We ran r²SCAN on neutral hafnium on the gallium site in Hf-Ga-Al compound Hf2GaAl3 in R-3m (relative to the pure elements, supercell of 24 atoms) and found that its defect formation energy is 1.93 eV.